PbSn2C in #122
functional: PBEsol
Debye temperature (elastic): 217.5 K

VLiN2 in #122
functional: HSE06
Debye temperature (elastic): 613.1 K

Sr2BaS3 in #164
functional: r2SCAN
remark: without LO-TO splitting
top zone-centre optical mode: 259 cm^-1

PdKCs2Cl5F in #8
functional: r2SCAN
lowest ω_opt(Γ) (< 0 if imaginary): 33.64 cm^-1

CaSrS2O8 in #164
functional: PBEsol
formation energy from the elements: -2.3 eV per atom

WNi6Sn in P4/mmm
functional: r2SCAN
ρ: 11.21 g cm⁻³
⟨d_NN⟩: 2.522 Å
a-axis length: 3.639 Å
c-axis lattice parameter: 7.324 Å
mean W-site bond distance (CN = 12): 2.528 Å

V2TaTiGe2 in #99
functional: r2SCAN
electronic DOS in a window of about ±0.2 eV centered on the Fermi energy: 0.390 states/eV per atom
ħω_p (directional average): 3.523 eV
ω_p (basal plane): 3.919 eV
ħω_p,c: 2.555 eV
product of resistivity and electron mean free path, averaged over directions: 17.70 10⁻¹⁶ Ω m²
basal-plane resistivity scaling figure of merit (ρ_0λ): 14.89 10⁻¹⁶ Ω m²

RhSn in P63/mmc, on the lattice of RhBi
functional: WC
electronic DOS in a window of about ±0.2 eV centered on the Fermi energy: 0.487 states/eV per atom
avg. Fermi velocity v_F: 6.305 10⁵ m/s